Calculated properties

r2SCAN gives Sr$_4$Pd in Pm$\bar{3}$m a number of electrons in occupied 4d states per Pd atom of 9.8 and an E$_F$-referenced center of mass of the occupied Pd 4d partial DOS of -2.85 eV.
r2SCAN gives BaSrAgSn in F-43m a number of electrons in occupied 5p states per Ba atom of 6.0, an E$_F$-referenced center of mass of the occupied Ba 5p partial DOS of -13.51 eV, a number of electrons in occupied 4d states per Ag atom of 9.9, an E$_F$-referenced center of mass of the occupied Ag 4d partial DOS of -4.28 eV, a number of electrons in occupied 5s states per Sn atom of 1.7 and an E$_F$-referenced center of mass of the occupied Sn 5s partial DOS of -6.45 eV.
r2SCAN predicts that Ni$_2$IrPd in Pmmm has a number of electrons in occupied 3d states per Ni atom of 8.7, an E$_F$-referenced center of mass of the occupied Ni 3d partial DOS of -2.10 eV, a number of electrons in occupied 5d states per Ir atom of 8.0, an E$_F$-referenced center of mass of the occupied Ir 5d partial DOS of -3.54 eV, a number of electrons in occupied 4d states per Pd atom of 9.3 and an E$_F$-referenced center of mass of the occupied Pd 4d partial DOS of -3.32 eV.
r2SCAN+rVV10 predicts that C$_6$H$_8$KNO$_4$ in C2/c has a number of electrons in occupied 2p states per N atom of 2.0, a centroid of the occupied N 2p PDOS (E$_{VBM}$ = 0) of -7.29 eV, a number of electrons in occupied 1s states per H atom of 0.7 and a centroid of the occupied H 1s PDOS (E$_{VBM}$ = 0) of -5.12 eV.
r2SCAN gives LaRu$_2$GeN in Cmcm a number of electrons in occupied 4s states per Ge atom of 1.3, an E$_F$-referenced center of mass of the occupied Ge 4s partial DOS of -9.45 eV, a number of electrons in occupied 4p states per Ge atom of 2.7, an E$_F$-referenced center of mass of the occupied Ge 4p partial DOS of -3.61 eV, a number of electrons in occupied 2p states per N atom of 3.8 and an E$_F$-referenced center of mass of the occupied N 2p partial DOS of -5.45 eV.
r2SCAN predicts that La$_2$Pd$_4$AuGa$_3$ in P$\bar{4}$m2 has a number of electrons in occupied 5d states per La atom of 2.0, an E$_F$-referenced center of mass of the occupied La 5d partial DOS of -2.61 eV, a number of electrons in occupied 4f states per La atom of 0.2, an E$_F$-referenced center of mass of the occupied La 4f partial DOS of -1.97 eV, a number of electrons in occupied 4d states per Pd atom of 9.3 and an E$_F$-referenced center of mass of the occupied Pd 4d partial DOS of -3.34 eV.
r2SCAN predicts that Rb$_2$PbO$_3$ in Cmc2$_1$ has a number of electrons in occupied 2p states per O atom of 5.0 and a centroid of the occupied O 2p PDOS (E$_{VBM}$ = 0) of -1.03 eV.
r2SCAN gives BaCdAsF in P4/nmm a number of electrons in occupied 5p states per Ba atom of 6.0, a centroid of the occupied Ba 5p PDOS (E$_{VBM}$ = 0) of -13.17 eV, a number of electrons in occupied 4d states per Cd atom of 10, a centroid of the occupied Cd 4d PDOS (E$_{VBM}$ = 0) of -8.77 eV, a number of electrons in occupied 4s states per As atom of 1.8 and a centroid of the occupied As 4s PDOS (E$_{VBM}$ = 0) of -10.22 eV.